First-principles data

r2SCAN+rVV10 gives initially bare InP(110), after adsorbing 16.3 H per nm² (1.47 nm² cell) (remark: a rebuilt layer, which a real surface needn't reach) an avg. Bader partial charge prior to modification, surface P binding 1 added H of -0.96 e, a q_P from Bader analysis, averaged over surface P with 1 bonded added H, after modification of -0.16 e, an average initial length of the P–In back bonds left unbroken by the modification, for surface P atoms that bond to 1 added H of 2.555 angstrom and a post-modification average P–In back-bond distance (unbroken bonds) at surface P sites with 1 added H of 2.568 angstrom.

r2SCAN+rVV10 gives the fluorinated rutile SnO2(110) surface (4.7 terminal and 4.7 bridging F per nm²) after adsorption of 6.2 HF per nm² (1.29 nm² cell) (remark: a rebuilt layer, which a real surface needn't reach; sensitive to the slab's thickness) an avg. Bader partial charge prior to modification, surface O binding 1 added H of -1.31 e, a q_O from Bader analysis, averaged over surface O with 1 bonded added H, after modification of -1.28 e, an average initial length of the O–Sn back bonds left unbroken by the modification, for surface O atoms that bond to 1 added H of 2.047 angstrom and a post-modification average O–Sn back-bond distance (unbroken bonds) at surface O sites with 1 added H of 2.067 angstrom.